DFT results

1. GeBiTe3 (P21/m): r2SCAN+rVV10 mean layer spacing 10.28 Å
2. Au2AgAl (P4/mmm), neutral Ag-on-Au antisite, 32-atom cell, from the pure elements: AM05 (remark: doubtful: it includes the strain energy of another functional's geometry) formation enthalpy 0.3 eV
3. trigonal Ba3 Mn1 O6 Sb2 (P-3, No. 147), Cs substituting for Ba (CsBa) (9-fold site), site fraction 1/9: r2SCAN density of states N(E) averaged over approximately EF ± 0.4 eV 0.189 states/eV per atom, spin polarisation in the vicinity of the Fermi level 14.36 %, total magnetization of the cell 12.63 Bohr magnetons, largest atomic spin magnetic moment 4.280 Bohr magnetons
4. cubic N2 Pt1 (Pa-3, No. 205): PBEsol theoretical Eg^dir 1.850 eV
5. tetragonal Ba1 Ge2 Ir1 Ru1 (I-4m2, No. 119): HSE06 density of states N(E) averaged over approximately EF ± 0.4 eV 0.312 states/eV per atom
6. monoclinic Ca1 La3 O12 Ti4 (Pm, No. 6), S substituting for O (SO) (site 7 of 8), site fraction 1/24: r2SCAN+D3(BJ)-ATM substitution energy 4.5 eV
7. monoclinic Br6 Ca2 Hg1 (C2/m, No. 12), neutral vacant Br site (VBr) (next to 2 Ca and 1 Hg), 27-atom supercell, referenced to the pure elements: LDA (remark: doubtful: it includes the strain energy of another functional's geometry) formation enthalpy 3.0 eV
8. orthorhombic C1 Si1 Ti1 V1 (Pmm2, No. 25), neutral vacant Ti site (Va(Ti)) (4-fold site), 32-atom supercell, referenced to the pure elements: HSE06 (remark: doubtful: it includes the strain energy of another functional's geometry) formation enthalpy 3.7 eV
9. Sn6Ge7Si3 (Pm), neutral Ge-on-Si antisite (site 2 of 3), 32-atom cell, from the pure elements: r2SCAN formation enthalpy -0.1 eV
10. Ta3V2C5 (C2/m): HSE06 density of states N(E) averaged over approximately EF ± 0.2 eV 0.216 states/eV per atom
11. cubic Cr1 Rh3 (Pm-3m, No. 221), (111) surface plane, thickness t = 8.6 Å: r2SCAN work function Φ 4.7 eV
12. cubic Cu3 Ni1 Se4 (P-43m, No. 215): LDA (remark: doubtful: it includes the strain energy of another functional's geometry) heat of formation -0.1 eV atom⁻¹
13. orthorhombic Al1 N2 Sc1 (Pmm2, No. 25), neutral vacant Al site (VAl) (site 1 of 3), 48-atom supercell, referenced to the pure elements: r2SCAN formation enthalpy 7.6 eV
14. tetragonal Nb14 Pt1 V1 (P4/mmm, No. 123): r2SCAN density of states N(E) averaged over approximately EF ± 0.4 eV 1.050 states/eV per atom
15. tetragonal Au3 Ca2 Sr1 (P4/mmm, No. 123), (110) surface plane, thickness t = 12.9 Å: PBEsol density of states N(E) averaged over approximately EF ± 0.2 eV 0.686 states/eV per atom
16. tetragonal Ga6 Y1 (P4/nbm, No. 125), neutral Ga interstitial (Ga(i)), 28-atom supercell: PBEsol density of states N(E) averaged over approximately EF ± 0.4 eV 0.256 states/eV per atom
17. TiIn7As5Sb3 (Cm), close pair: PBEsol (remark: doubtful: the cells may differ in a second way, such as a distortion that only some of them made, so their differences needn't come from the stated change) energy of the pair relative to the two isolated defects -0.286 eV
18. tetragonal U3Si: r2SCAN cell parameter a 5.956 Å, unit-cell edge length c 8.538 Å, D_calc 16.28 g/cm^3, nearest-neighbor distance averaged over all atoms 2.860 Å, closest atom–atom distance 2.821 Å [experimental value: a = 6.029, c = 8.687 Å (D0c type), density = 15.58 g/cm³ (body-centered tetragonal, X-ray diffraction)]
19. rhombohedral Nb1 Rb3 Se3 Te1 (R3m, No. 160): r2SCAN theoretical largest eigenvalue gap in the neighborhood of the Fermi level 2.054 eV, theoretical energy separation between the highest filled and lowest empty states 2.054 eV
20. alpha2-Ti3Al, Fe substituting for Ti (FeTi), site fraction 1/18: r2SCAN cell parameter a 5.733 Å, unit-cell edge length c 4.609 Å, mean dopant–neighbour distance over the 12 closest atoms 2.824 Å, lattice volume change on a per-atom basis -1.193 %
21. tetragonal Ba1 Ca1 Pb1 (P4/nmm, No. 129), (101) surface plane, thickness t = 8.9 Å: LDA E_surf 0.9 J/m²
22. Tl2MnSnTe4 (I-42m), neutral Te-on-Sn antisite, 32-atom cell, from the pure elements: SevenNet-l3i5 (machine-learned potential) (remark: not the ground state) formation enthalpy 0.8 eV
23. tetragonal Au1 Mn1 Zn2 (I-4m2, No. 119), (100) surface plane, thickness t = 8.0 Å: PBEsol density of states N(E) averaged over approximately EF ± 0.2 eV 0.542 states/eV per atom, spin polarisation in the vicinity of the Fermi level -37.51 %, largest atomic spin magnetic moment 3.941 Bohr magnetons
24. RuNi2Cu2 (R-3m), (10-11) surface, 8.8 Å film: SevenNet-0 (machine-learned potential) E_surf 1.9 J/m²